Simulation summary

crystal  symmetry  system  method  result
MgCdZn$_2$O$_4$ (magnesium cadmium zinc oxide)  Cmmm  -  r2SCAN  lattice parameter along the a axis 6.229 Å; unit-cell edge length b 8.750 Å; length of lattice vector c 3.085 Å; mass density 6.548 g/cc; average nearest-neighbor distance 2.140 Å
Ca4HgPb2  R-3m  -  N12  theoretical band gap E$_g$ 0.00 eV
SrNiIn intermetallic  Pnma  -  vdW-DF-cx  E$_{form}$ -0.19 eV atom⁻¹
YHf$_2$N$_3$ (yttrium hafnium nitride)  I4/mmm  -  PET-OMAD-S (machine-learned potential)  minimum optical phonon frequency ω$_{min}$ at the Γ point (imaginary modes negative) 129.4 cm-1
SnGe$_4$ (tin germanide)  R$\bar{3}$m  -  r2SCAN  lattice parameter along the a axis 4.126 Å; length of lattice vector c 51.38 Å; mass density 5.384 g/cc; average nearest-neighbor distance 2.511 Å
Nb$_2$PtCo$_3$ intermetallic  R$\bar{3}$m  +1% strain applied along the [1$\bar{1}$00] axis  MS1  near-Fermi-level density of states (DOS, window half-width ≈ 0.2 eV) 1.190 states/eV per atom
PdPtSi$_2$ (palladium platinum silicide)  P4mm  -  PBEsol  bulk modulus K 188 GPa
Fe$_5$GaAl$_4$ intermetallic  P4/mmm  -  PBEsol  V/N 11.5 Å³ per atom
Rh$_3$Co intermetallic  Pm$\bar{3}$m  -  PBEsol+SOC  near-Fermi-level density of states (DOS, window half-width ≈ 0.2 eV) 1.525 states/eV per atom; largest local spin magnetic moment μ$_{spin}$ 1.769 μB; maximum absolute m$_{orb}$ over all atomic sites 0.085 μB
Ti$_4$MnCu$_3$ intermetallic  P4/mmm  -  PBEsol  net magnetization 0.15 μB per atom
Sr$_2$SH$_2$  P$\bar{3}$m1  -  r2SCAN  E$_{form}$ -1.36 eV atom⁻¹
AgFe2SbTe4  Aem2  +1.2% biaxial strain in the (001) plane  PBEsol+DMFT  maximum long-time d-shell magnetic moment in the paramagnetic phase 2.577 μB; maximum instantaneous local moment of a d shell 2.742 μB
PbGe14Si  P3m1  at 3 GPa  r2SCAN  theoretical band gap E$_g$ 0.00 eV
TiGe2O6  P-31m  -  PBEsol  Debye temperature (elastic) 774.7 K
LaRuC$_2$ (lanthanum ruthenium carbide)  Cmcm  -  r²SCAN+rVV10  theoretical band gap E$_g$ 0.00 eV
Ca6W2N6O  R-3  at 6 GPa  r2SCAN  theoretical E$_g$ (direct) 1.841 eV